With r²SCAN+U+rVV10, we obtain for the manganese vanadium chloride MnV$_{5}$Cl$_{12}$ in P$\bar{3}$m1 a maximum atomic magnetic moment μ$_{max}$ of 4.47 Bohr magnetons, a μ_0M_s of 0.00 T and an energy advantage of parallel spin alignment over the best alternative arrangement of -30 meV per magnetic atom. Calculations on As4S5 in P21/m with the Bethe-Salpeter equation (on r²SCAN's bands) yield a BSE-calculated electron–hole binding energy of the lowest-lying spin-singlet exciton of 0.278 eV, a f$_{osc}$ (first bright exciton, optimal polarization) of 1.0 per nm³, a total oscillator strength of the first bright excitonic transition of 0.32 per nm³, an offset above S$_{1}$ of the lowest singlet exciton that is not optically dark of 0.000 meV and an energy separation from S$_{1}$ to the first bright excitonic state of 0.000 meV. Calculations on Al$_{2}$InAuPd$_{2}$Ti$_{3}$Li$_{2}$ in Imm2 with B3LYP yield a net magnetic moment μ of 0.0 μB per atom. With r²SCAN+rVV10, we obtain for ZnCN2 in I-42d a formation enthalpy of -0.2 eV per atom. With DFT-r2SCAN, we obtain for a (100) slab of intermetallic SrAu$_{2}$Sn$_{2}$ in P4/nmm a workfunction of 4.0 eV. Calculations on Zn$_{2}$NI in Pbca with DFT-HSE06 yield a calculated bandgap energy of 2.9 eV. With r²SCAN+rVV10, we obtain for the thallium magnesium tin selenide Tl$_{2}$MgSnSe$_{4}$ in I$\bar{4}$2m (temperature: 300) a lattice thermal conductivity along the c axis at 300 K (BTE, r2SCAN) of 0.95 W m⁻¹ K⁻¹. With DFT-r2SCAN, we obtain for Li12Ca2La2Te3 in R-3m a principal plasma energy ratio ħω_p,mid/ħω_p,max of 1, a solar absorptivity of a planar surface of 42 %, a light transmittance τ$_{v}$ of a layer of thickness 10 nm under daylight illumination of 75 %, a Q$_{LSP}$ (−ε′/ε″) at 800 nm of 2.37, a R at 800 nm of 78 % and an absolute reflectance anisotropy between polarizations at 800 nm of 5 points. Calculations on the thallium copper fluoride TlCuF$_{6}$ in R$\bar{3}$ with r²SCAN+U yield an average volume per atom of 13 Å3/atom. Calculations on intermetallic LiPtIn$_{2}$ in Fm$\bar{3}$m with r²SCAN+rVV10 yield a transport spin polarisation P$_{t}$ (negative for minority spin) of 0.00 %, a root-mean-square band velocity at E$_{F}$ of 12.78 10⁵ m/s, a smallest principal plasma frequency of 7.39 eV, a ρλ product of 11.8 10⁻¹⁶ Ω m², a resistivity times electron mean free path along the axis where the product is smallest of 11.8 10⁻¹⁶ Ω m² and a ρ$_{0λ}$ along the worst transport axis of 11.8 10⁻¹⁶ Ω m². With DFT-r2SCAN, we obtain for Na3YBr6 in P21/c a shear modulus μ of 9 GPa and a Young's modulus of 23 GPa. With ensemble Monte Carlo (on r²SCAN's valleys corrected by HSE06), we obtain for GeSiS$_{4}$ in P$\bar{4}$m2 an average electron velocity over the first 50 nm at 100 kV/cm of 1.14 10⁷ cm/s and an electron drift velocity at 100 kV/cm of 1.22 10⁷ cm/s.